Simulation summary

Task: estimate the AM05 result for Fe substituting for Co (12-fold site) in Co4N (Pm-3m) (1 in 32) (remark: doubtful: it includes the strain energy of another functional's geometry).
Answer: substitution energy E_sub -0.32 eV

Q: What does EV93 give for Ag2Cu5 (R-3m, rhombohedral)?
A: The D(E) averaged from about 0.2 eV below to about 0.2 eV above EF is 0.287 states/eV per atom.